{"formula": "Al1 O4 W1", "sg": "C2/m, #12", "xc": "LC-ωPBE", "strong optical absorption onset E_onset at 10 μm⁻¹ [eV]": 9.397, "optical reflectivity at a wavelength of 589 nm [%]": 9.832, "refractive index n (λ = 589 nm)": 1.914, "imaginary refractive index (589 nm)": 0.000, "refractive index n (λ = 193 nm)": 2.098, "imaginary refractive index (193 nm)": 0.000}
{"formula": "Au4 Ni3", "sg": "I4/mmm, #139", "xc": "r2SCAN", "remark": "doubtful: it includes the strain energy of another functional's geometry", "heat of formation [eV atom⁻¹]": 0.1}
{"formula": "MoSeTe", "sg": "P3m1", "case": "on the lattice of MnSeTe", "xc": "PBEsol+SOC", "calculated E_gap [eV]": 0.0}
{"formula": "Ba1 Ca4 Se2 Te3", "sg": "Cm, #8", "case": "+2.4% biaxial strain parallel to (010)", "xc": "r2SCAN", "harmonic mean of the directional hole effective masses [m₀]": 0.416, "E(ε) − E(0) [meV per atom]": 8.896, "mean in-plane normal stress in the tension-positive convention [GPa]": 1.797}
{"formula": "Ag1 Gd1 O1 S1", "sg": "P4/nmm, #129", "case": "lattice fixed to that of GdAgOSe", "xc": "optB86b-vdW+U", "maximum local spin moment [Bohr magnetons]": 6.846}
{"formula": "Ba1 Lu2 O6 Sr2", "sg": "I4/mmm, #139", "case": "lattice fixed to that of BaSr2Sc2O6", "xc": "WC", "calculated E_gap [eV]": 2.2}
{"formula": "Pt7 Ru2", "sg": "P-31m, #162", "xc": "PBEsol", "atomic volume [A^3/atom]": 15}
{"formula": "Co2 Fe4 Ni3 Pd1", "sg": "Amm2, #38", "xc": "PET-OMat-S (machine-learned potential)", "G_Hill [GPa]": 69.14, "Hill-averaged Young's modulus [GPa]": 181.1, "Poisson's ratio from the Hill-averaged bulk and shear moduli": 0.309, "longitudinal sound velocity vl (polycrystalline) [km/s]": 5.314, "aggregate shear-wave velocity VS [km/s]": 2.791, "θD from the mean sound velocity [K]": 409.7}
{"formula": "C10H10FeN4O10", "sg": "P-1, #2", "case": "at a pressure of 3 GPa", "xc": "rev-vdW-DF2+SOC", "remark": "doubtful: the gap is so narrow that the bands may be crossed or inverted", "calculated E_gap [eV]": 0.1}
{"formula": "Co1 Ni10 Rh1", "sg": "I4/mmm, #139", "xc": "PBEsol", "atomic volume [A^3/atom]": 11}
{"formula": "FeCo2In", "sg": "P4/mmm", "xc": "LDA", "density of states within about 0.2 eV of the Fermi energy [states/eV per atom]": 0.607, "average electron speed at the Fermi level [10⁵ m/s]": 2.983, "spin polarization around the Fermi energy [%]": -23.28, "maximum local spin moment [Bohr magnetons]": 2.688, "magnetocrystalline anisotropy energy (MAE, easy axis positive) [meV per atom]": -0.068, "magnetocrystalline anisotropy energy per unit volume (positive values favor an easy axis) [MJ/m³]": -0.880}
{"formula": "YAlO3 perovskite", "case": "+2% biaxial strain parallel to (100)", "xc": "DD-PBE0", "calculated E_gap [eV]": 7.8}
{"formula": "Au1 Ni2 Zn1", "sg": "P4/mmm, #123", "case": "at a pressure of 7.5 GPa", "xc": "PBEsol", "atomic volume [A^3/atom]": 12}
{"formula": "Al2 As1 In3 N2 P2", "sg": "Pm, #6", "case": "+1% uniaxial strain parallel to [001]", "xc": "PET-OMat-S (machine-learned potential)", "atomic volume [A^3/atom]": 20}
{"formula": "NiVO4", "sg": "P2/c", "xc": "mBEEF", "density of states within about 0.4 eV of the Fermi energy [states/eV per atom]": 0.272, "spin polarization around the Fermi energy [%]": 90.65, "maximum local spin moment [Bohr magnetons]": 0.939}
{"formula": "Cd1 Pb3 S2 Se2", "sg": "R3m, #160", "case": "-1.5% biaxial strain parallel to (11-20)", "xc": "r2SCAN", "harmonic mean of the directional hole effective masses [m₀]": 0.300, "E(ε) − E(0) [meV per atom]": 3.364, "mean in-plane normal stress in the tension-positive convention [GPa]": -1.337}
{"formula": "C10O10Tc2", "sg": "C2/c", "xc": "r2SCAN+rVV10", "remark": "doubtful", "electron band mass [m₀]": 2.27}
{"formula": "Ba3 Cu2 Mg2 Sb4", "sg": "P-3m1, #164", "xc": "SevenNet-l3i5+D3(BJ) (machine-learned potential)", "G_Hill [GPa]": 20.50, "Hill-averaged Young's modulus [GPa]": 53.39, "elastic stiffness c11 [GPa]": 79.93, "elastic stiffness c12 [GPa]": 38.45, "elastic stiffness c13 [GPa]": 28.82, "elastic stiffness c33 [GPa]": 60.05}
{"formula": "Al6 Ge2 Mn1", "sg": "P-62m, #189", "xc": "PBEsol", "density of states within about 0.2 eV of the Fermi energy [states/eV per atom]": 0.385, "G_Hill [GPa]": 50.99, "Hill-averaged Young's modulus [GPa]": 129.5, "elastic stiffness c11 [GPa]": 173.3, "elastic stiffness c12 [GPa]": 68.12, "elastic stiffness c13 [GPa]": 60.56}
{"formula": "RbIBr2", "sg": "R-3m", "case": "on the lattice of KIBr2", "xc": "PBE0-1/3+SOC", "calculated E_gap [eV]": 4.1}
{"formula": "Al3 Au3 Sc1 Zr2", "sg": "Amm2, #38", "xc": "PET-MAD-S 1.6 (machine-learned potential)", "G_Hill [GPa]": 51.96, "Hill-averaged Young's modulus [GPa]": 136.9, "Poisson's ratio from the Hill-averaged bulk and shear moduli": 0.317, "longitudinal sound velocity vl (polycrystalline) [km/s]": 4.643, "aggregate shear-wave velocity VS [km/s]": 2.403, "θD from the mean sound velocity [K]": 303.1}
{"formula": "Cd1 Hg2 Se1 Te2", "sg": "P3m1, #156", "xc": "PET-OMat-S (machine-learned potential)", "remark": "without LO-TO splitting", "maximum zone-center phonon frequency (no LO-TO splitting) [cm⁻¹]": 148}
{"formula": "Mo1 O6 Re1", "sg": "P4/mmm, #123", "xc": "PBEsol", "density of states within about 0.2 eV of the Fermi energy [states/eV per atom]": 0.160}
{"formula": "Mo4 Ti3", "sg": "I4/mmm, #139", "case": "-0.8% biaxial strain parallel to (001)", "xc": "r2SCAN+SOC", "density of states within about 0.2 eV of the Fermi energy [states/eV per atom]": 0.985}